At the r²SCAN+rVV10 level, the reaction triazole → C2H2N3* + H* (by N-H scission; triazole = 1,2,4-triazole) on amorphous HfO₂ surface with an OH density of 6.7 nm⁻² (lateral cell area: 1.19 nm²) (remark: one patch of a glass that a learned potential made) shows a length of the new H-O bond in the product of 1.02 Å and a length of the new N-Hf bond in the product of 2.36 Å.

At the r²SCAN+rVV10 level, the reaction Hacac → acac* + H* (by O-H scission, opening one of the surface's Si-O bonds; Hacac = acetylacetone (enol)) on amorphous SiO₂ surface with an OH density of 4.1 nm⁻² (lateral cell area: 1.45 nm²) (remark: one patch of a glass that a learned potential made; the slab has a lower form) shows a length of the new H-O bond in the product of 0.97 Å and a length of the new O-Si bond in the product of 1.63 Å.